Calculated properties

formula	case	method	remark	+4/+3 trap level above the valence band edge of amorphous InGaZn4O7 [eV]
O-deficient site (V_O) with added N close to the a-HfO2/a-InGaZn4O7 interface	a-HfO2 side of interface 1, d = 1.0 Å	HISS	one site in one model; a metastable level in HSE06; a nearby site is lower; a lower state of another sort isn't counted; includes a wider rearrangement of the stack; the same calculation in HSE06 missed its lab check	1.91